{"formula": "cubic Gd3InN", "sg": "Pm-3m, #221", "xc": "DFT-PBE", "maximum local magnetic moment [μ_B]": 6.86, "saturation magnetization [T]": 0.00, "absolute spin polarisation at the Fermi level [%]": 0.0, "energy by which FM order is favored over the best competing order [meV per magnetic atom]": -1}
{"formula": "hexagonal TlNiCl3", "sg": "P63/mmc, #194", "xc": "DFT-r2SCAN", "maximum local magnetic moment [μ_B]": 1.58, "saturation magnetization [T]": 0.00, "energy by which FM order is favored over the best competing order [meV per magnetic atom]": -10}
{"formula": "tetragonal CoMn5N4", "sg": "P4/mmm, #123", "xc": "DFT-r2SCAN", "mean atomic volume [Å3/atom]": 10.3}
{"formula": "hexagonal LaPtP", "sg": "P-6m2, #187", "xc": "DFT-PBEsol", "formation energy [eV/atom]": -1.41}
{"formula": "ThCr2Si2-type BaCo2As2", "xc": "DFT-r2SCAN", "mean atomic volume [Å3/atom]": 19.8}
{"formula": "tetragonal ordered Hg0.5Cd0.5P2N4", "sg": "P-4, #81", "xc": "DFT-r2SCAN", "net magnetization [μ_B/atom]": 0.00}
{"formula": "tetragonal Ni2ZrTe2", "sg": "I-42d, #122", "xc": "DFT-PBE", "mean atomic volume [Å3/atom]": 21.8}
{"formula": "orthorhombic PdICl", "sg": "Pca21, #29", "xc": "r2SCAN+rVV10", "ρ [g/cm^3]": 5.57, "E_coh [eV/atom]": 2.87}
{"formula": "tetragonal CsTi2Po2O", "sg": "P4/mmm, #123", "case": "double counting: fixed, kelvin: 600", "xc": "PBEsol+DMFT at 600 K with a fixed double counting", "magnetic-ion PDOS normalized to the total DOS at the poorer DMFT gap edge (0 when the gap is absent or determined by a wide band) [%]": 0.0}
{"formula": "monoclinic FeTiO3", "sg": "Cc, #9", "xc": "r2SCANh", "formation energy [eV/atom]": -2.63, "lab value": "FeTiO3 (R-3): formation enthalpy -1246.4 kJ/mol (298 K)"}
{"formula": "hexagonal MgCN3H3", "sg": "P63/m, #176", "xc": "DFT-r2SCAN", "formation energy [eV/atom]": -0.53}
{"formula": "LiTa3OsB5", "sg": "P-1", "xc": "DFT-PBE", "ρ [g/cm^3]": 12.38, "energy relative to competing phases [meV/atom]": 115, "E_coh [eV/atom]": 7.06, "total DOS at the Fermi energy [per eV per atom]": 0.24}
{"formula": "tetragonal LiCa2Si2", "sg": "P4/mbm, #127", "xc": "DFT-r2SCAN", "modulus of elasticity in shear [GPa]": 28, "Young modulus [GPa]": 69}
{"formula": "cubic Ba2ZnPb", "sg": "Fm-3m, #225", "xc": "r2SCAN+rVV10", "formation energy [eV/atom]": -0.51}
{"formula": "tetragonal VMnSi", "sg": "P4/nmm, #129", "xc": "DFT-PBE", "mean atomic volume [Å3/atom]": 12.8}
{"formula": "tetragonal Hf4NiPd", "sg": "P4/nbm, #125", "xc": "DFT-PBE", "B_0 [GPa]": 134}
{"formula": "tetragonal Rb2TeBr6", "xc": "r2SCAN+rVV10", "net magnetization [μ_B/atom]": 0.00}
{"formula": "tetragonal KOH", "sg": "I4/m, #87", "xc": "DFT-PBE", "net magnetization [μ_B/atom]": 0.00}
{"formula": "trigonal YAcCl6", "sg": "P-3, #147", "xc": "r2SCAN+rVV10", "mean atomic volume [Å3/atom]": 25.9}
{"formula": "CaFe2O4", "sg": "Pna21", "xc": "r2SCAN+U", "calculated minimum direct band gap [eV]": 3.32, "lab value": "CaFe2O4 (orthorhombic, Pnma): band gap 1.9 eV"}
{"formula": "trigonal Li2Sr2LaN3", "sg": "P3m1, #156", "xc": "rev-vdW-DF2", "net magnetization [μ_B/atom]": 0.00}
{"formula": "hexagonal Ba2CrRuO6", "sg": "P63mc, #186", "case": "transition: Curie", "xc": "r2SCAN linear response, Monte Carlo", "linear-response Curie temperature T_C [K]": 623}
{"formula": "cubic CsPt2O6", "sg": "Fd-3m, #227", "xc": "DFT-r2SCAN", "mean atomic volume [Å3/atom]": 14.6}
{"formula": "tetragonal ThCo2Ge2", "sg": "I4/mmm, #139", "case": "spin polarisation off", "xc": "DFT-r2SCAN", "ρ [g/cm^3]": 10.00, "E_coh [eV/atom]": 5.13, "total DOS at the Fermi energy [per eV per atom]": 1.015}